DFT results

formula	symmetry	case	functional	result
zinc-blende indium monophosphide	-	-2.25% strain along [001], no Poisson relaxation	GFN1-xTB (tight binding)	total energy per atom referenced to zero strain 3.892 meV atom⁻¹; uniaxial stress σ (positive in tension) -2.102 GPa
trigonal Be₂CaSb₂	P3̄m1	-	r²SCAN+D3(BJ)	computed band-gap energy 0.49 eV